Compound & Space group & System & Method & Lattice constant a [Å] & Lattice constant b [Å] & Lattice constant c [Å] & Density [g/cm³] & Mean distance to the nearest neighbour [Å] & Shortest distance from As to its first shell of neighbours [Å] \\
\hline
orthorhombic LiGaAsCl & I2₁2₁2₁ & at 3 GPa & GGA-PBE & 5.805 & 5.932 & 9.962 & 3.621 & 2.360 & 2.355 \\